{"formula": "CuPt₅W₄", "sg": "P4/mmm", "xc": "PBEsol", "remark": "without LO-TO splitting", "highest zone-center phonon frequency [cm⁻¹]": 222}
{"formula": "GaLaNi", "sg": "P6₃/mmc", "xc": "PBEsol", "remark": "without LO-TO splitting", "highest zone-center phonon frequency [cm⁻¹]": 205}
{"formula": "SrPd2Au4", "sg": "I4/mmm", "xc": "PET-OMat-S (machine-learned potential)", "remark": "without LO-TO splitting", "highest zone-center phonon frequency [cm⁻¹]": 196}
{"formula": "Co₂NbSb₂Sc", "sg": "Pmn2₁", "xc": "PBEsol", "remark": "without LO-TO splitting", "highest zone-center phonon frequency [cm⁻¹]": 291}
{"formula": "Fe₅Ge", "sg": "P3̄m1", "xc": "PBEsol", "remark": "without LO-TO splitting", "highest zone-center phonon frequency [cm⁻¹]": 297}
{"formula": "ordered Mg₂In₂.₅Ga₀.₅", "sg": "P1̄", "xc": "PBEsol", "remark": "without LO-TO splitting", "highest zone-center phonon frequency [cm⁻¹]": 212}
{"formula": "AgCoHf₄", "sg": "P4/mmm", "xc": "PBEsol", "remark": "without LO-TO splitting", "highest zone-center phonon frequency [cm⁻¹]": 178}
{"formula": "Co₅Mn₆Ni", "sg": "Immm", "xc": "MEAM (force field)", "remark": "without LO-TO splitting", "highest zone-center phonon frequency [cm⁻¹]": 270}
{"formula": "Au₂Cu₃In", "sg": "P6̄2m", "xc": "PBEsol", "remark": "without LO-TO splitting", "highest zone-center phonon frequency [cm⁻¹]": 210}
{"formula": "Al₂Ge₂O₈Sr", "sg": "P3̄", "xc": "PBEsol", "remark": "without LO-TO splitting", "highest zone-center phonon frequency [cm⁻¹]": 1054}
{"formula": "Na4BaAs2", "sg": "R-3m", "xc": "PBEsol", "remark": "without LO-TO splitting", "highest zone-center phonon frequency [cm⁻¹]": 215}
{"formula": "VCo2NiSi5", "sg": "P3m1", "xc": "PBEsol", "remark": "without LO-TO splitting", "highest zone-center phonon frequency [cm⁻¹]": 391}
{"formula": "Cr₄Ru", "sg": "I4/m", "xc": "PBEsol", "remark": "without LO-TO splitting", "highest zone-center phonon frequency [cm⁻¹]": 309}
{"formula": "CuGaHfPd", "sg": "F4̄3m", "xc": "PET-OMAD-S (machine-learned potential)", "remark": "without LO-TO splitting", "highest zone-center phonon frequency [cm⁻¹]": 162}
{"formula": "Al₂CaTe₄", "sg": "P4/nbm", "xc": "PET-OMat-S (machine-learned potential)", "remark": "without LO-TO splitting", "highest zone-center phonon frequency [cm⁻¹]": 356}
{"formula": "InCdTiCl6", "sg": "P312", "xc": "PET-OMat-S (machine-learned potential)", "remark": "without LO-TO splitting", "highest zone-center phonon frequency [cm⁻¹]": 279}